InSb2O4Cl in P4/mmm by r2SCAN shifted to the HSE06 gap -> index of refraction at 589 nm for light polarized perpendicular to the c-axis 2.43, real part of the refractive index for E ∥ c at 589 nm 2.34
Ba2Cu2Cd2S5 in C2/m by r2SCAN shifted to the HSE06 gap -> calculated energy difference ΔE (absorption onset minus band gap) 0.14 eV, E_onset (direct absorption, α = 10/μm) 3.56 eV, linear absorption coefficient (direct transitions, 589 nm) 0.00 per μm, ideal solar conversion efficiency of a 0.5 micron thick PV cell without phonon-assisted absorption 15.3 %
FeTe2O5 in Pna21 by r2SCAN+U -> electron mass parallel to the a-axis 0.80 m_e, electron effective mass along b 1.3 m_e, c-axis electron effective mass 4.2 m_e
orthorhombic Er2AlSi2 in Immm by r2SCAN meta-GGA -> formation energy -0.78 eV atom⁻¹
orthorhombic Rb2MoBr5Cl in Fmm2 by r2SCAN+U+rVV10 shifted to the HSE06 gap -> calculated energy difference ΔE (absorption onset minus band gap) 0.19 eV, E_onset (direct absorption, α = 10/μm) 3.84 eV, linear absorption coefficient (direct transitions, 589 nm) 6.4 per μm, ideal solar conversion efficiency of a 0.5 micron thick PV cell without phonon-assisted absorption 27.9 %
tetragonal Sr4Ag2N in I4/mmm by r2SCAN meta-GGA -> ω_p 2.69 eV, rms band velocity at the Fermi level 4.42 ×10⁵ m/s, ρ_0 × λ 32.7 ×10⁻¹⁶ Ω m², lowest Drude plasma frequency 2.45 eV, plasma frequency along the direction where it is highest 2.80 eV, product of bulk resistivity and mean free path (ρ_0λ) along the optimal axis 31.6 ×10⁻¹⁶ Ω m²
Pd9Cu2Sn in P4/mmm by r2SCAN meta-GGA -> volume-specific absorption cross-section σ_abs/V of a small sphere in H₂O (400–700 nm) 18 μm²/μm³, volume-specific absorption cross-section σ_abs/V of a small sphere in H₂O (700–1350 nm) 3.8 μm²/μm³
Li3AmS3 in R-3 by r2SCAN meta-GGA -> net spin moment 0.86 μ_B/atom
orthorhombic FrK3Te2 in Pmc21 by r2SCAN+rVV10 -> formation energy relative to the convex hull 12 meV/atom, density 3.82 g/cm^3, formation enthalpy with spin-orbit coupling -1.204 eV atom⁻¹
alpha-P3N5 in C2/c by r2SCAN meta-GGA -> Bader partial charge averaged over P sites 3.69 e, Bader partial charge averaged over N sites -2.21 e
monoclinic Eu2MgMoO6 in C2/m by r2SCAN meta-GGA -> closest Mo–O contact distance 1.94 Å, closest Mg–O contact distance 2.04 Å, closest Eu–O contact distance 2.41 Å
orthorhombic NaGaGeTe3 in Cmcm by r2SCAN+rVV10 -> volume-specific absorption cross-section σ_abs/V of a small sphere in H₂O (400–700 nm) 6.2 μm²/μm³, volume-specific absorption cross-section σ_abs/V of a small sphere in H₂O (700–1350 nm) 0.87 μm²/μm³
tetragonal Mg2Pt5GaB2 in P4/mbm by r2SCAN meta-GGA -> formation energy -0.59 eV atom⁻¹
Pt6Cu5Sn in Immm by r2SCAN meta-GGA -> density of states at the Fermi energy including spin-orbit interaction 0.42 per eV per atom
orthorhombic CsReBrCl3 in Ama2 by r2SCAN+rVV10 -> VB1–VB2 splitting 0.00 eV
tetragonal Li6FeO4 in P42/nmc by r2SCAN+U -> in-plane (ab) hole effective mass 16 m_e, hole effective mass along the c axis 5.6 m_e
monoclinic BaGeAs2 in C2/c by r2SCAN+rVV10 -> formation energy relative to the convex hull 19 meV/atom, cohesive energy E_c 3.85 eV atom⁻¹, density 5.30 g/cm^3
lithium niobate-type ZnGeO3 by r2SCAN meta-GGA -> electron occupation of the 2p subshell per oxygen atom 5.1, centre of gravity of the occupied O 2p states with respect to the top of the valence band -2.98 eV
cubic SrCu3O4 in Pm-3n by r2SCAN meta-GGA -> closest Cu–O contact distance 2.00 Å, closest Sr–O contact distance 2.45 Å
cubic PdGe2 in Fm-3m by r2SCAN meta-GGA -> C11 120 GPa, C12 107 GPa, C44 10.7 GPa
Sr4PdBi8 in Pmm2 by r2SCAN+rVV10 -> strontium 4d density of states at the Fermi energy per eV per strontium atom 0.19, palladium 4d density of states at the Fermi energy per eV per palladium atom 0.26, bismuth 6s density of states at the Fermi energy per eV per bismuth atom 0.029, bismuth 6p density of states at the Fermi energy per eV per bismuth atom 0.38
tetragonal Ba4SnS5 in I4 by HSE06 hybrid DFT -> calculated bandgap energy 2.53 eV
monoclinic MgIBr in C2/m by r2SCAN+rVV10 -> rigidity modulus 10.1 GPa, modulus of elasticity in tension 25.8 GPa, Poisson's ratio ν 0.27, density 4.18 g/cm^3, B 16.7 GPa, universal anisotropic index 4.2
trigonal Ba3Bi2MnO9 in P-3m1 by r2SCAN+U -> unsigned on-site spin magnetic moment (Mn, w/ SOC) 3.27 Bohr magnetons